Computed values

Hf2Nb2WC5 in No. 160
functional: MACE-MPA-0 (machine-learned potential)
remark: without LO-TO splitting
highest Γ-point phonon frequency: 669 cm⁻¹

PdSi2 in No. 58
functional: DFT-PBEsol
remark: without LO-TO splitting
highest Γ-point phonon frequency: 437 cm⁻¹

Zr3InN in Pm-3m
functional: PET-OMAD-S (machine-learned potential)
remark: without LO-TO splitting
highest Γ-point phonon frequency: 535 cm⁻¹

Ba2Ag4In3Ga in No. 115
functional: PET-OMat-S (machine-learned potential)
remark: doubtful: it relaxed to a cell whose proportions differ from the given one's by over 8%; without LO-TO splitting
highest Γ-point phonon frequency: 138 cm⁻¹

Ti5Co4Cu in No. 123
functional: EAM (force field)
remark: without LO-TO splitting
highest Γ-point phonon frequency: 271 cm⁻¹

In3GaP3Sb in Cm
functional: PET-OMAD-S (machine-learned potential)
remark: without LO-TO splitting
highest Γ-point phonon frequency: 338 cm⁻¹

V5ReFe4 in No. 123
functional: SevenNet-l3i5 (machine-learned potential)
remark: without LO-TO splitting
highest Γ-point phonon frequency: 264 cm⁻¹

SrPb2Te3 in No. 71
functional: PET-OMat-S (machine-learned potential)
remark: without LO-TO splitting
highest Γ-point phonon frequency: 130 cm⁻¹

TaMoCo6 in No. 107
functional: EAM (force field)
remark: without LO-TO splitting
highest Γ-point phonon frequency: 287 cm⁻¹

Ba2ZrO2Se2 in No. 139
functional: DFT-PBEsol
remark: without LO-TO splitting
highest Γ-point phonon frequency: 345 cm⁻¹

Ca2AuP in No. 160
functional: LC-ωPBE+SOC
remark: without LO-TO splitting
highest Γ-point phonon frequency: 281 cm⁻¹

LaScO3 in No. 156, on the lattice of LaYO3
functional: MACE-MPA-0 (machine-learned potential)
remark: without LO-TO splitting
highest Γ-point phonon frequency: 574 cm⁻¹

UIrGa5 in No. 123, +1.5% uniaxial strain along [100]
functional: SevenNet-0 (machine-learned potential)
remark: without LO-TO splitting
highest Γ-point phonon frequency: 219 cm⁻¹

Pb3Ge2O7 in No. 167, on the lattice of Pb3Si2O7
functional: DFT-PBEsol
remark: without LO-TO splitting
highest Γ-point phonon frequency: 790 cm⁻¹

ZnSnO3 in I4/mcm
functional: SevenNet-0 (machine-learned potential)
remark: without LO-TO splitting
highest Γ-point phonon frequency: 868 cm⁻¹

Cs2Li4ReO6 in No. 164
functional: PET-OMat-S (machine-learned potential)
remark: without LO-TO splitting
highest Γ-point phonon frequency: 722 cm⁻¹

Ag5Au2SnSb in No. 44
functional: PET-OMat-S (machine-learned potential)
remark: without LO-TO splitting
highest Γ-point phonon frequency: 127 cm⁻¹

CuTa4W5 in No. 123
functional: PET-OMAD-S (machine-learned potential)
remark: without LO-TO splitting
highest Γ-point phonon frequency: 219 cm⁻¹

GaAl4P4Bi in No. 160
functional: PET-OMAD-S (machine-learned potential)
remark: without LO-TO splitting
highest Γ-point phonon frequency: 445 cm⁻¹

TaCr2B4 in No. 71
functional: MACE-MPA-0 (machine-learned potential)
remark: without LO-TO splitting
highest Γ-point phonon frequency: 788 cm⁻¹

CaFeSb2O6 in R3
functional: PET-OMat-S (machine-learned potential)
remark: without LO-TO splitting
highest Γ-point phonon frequency: 639 cm⁻¹

ordered MoSn0.5Si0.5 in No. 160
functional: PET-OMat-S (machine-learned potential)
remark: without LO-TO splitting
highest Γ-point phonon frequency: 366 cm⁻¹

Pb3Hg2Se2Te3 in No. 160
functional: PET-OMat-S (machine-learned potential)
remark: without LO-TO splitting
highest Γ-point phonon frequency: 126 cm⁻¹

Hg2ZnSe2Te in I-4m2
functional: Stillinger-Weber (force field)
remark: without LO-TO splitting
highest Γ-point phonon frequency: 301 cm⁻¹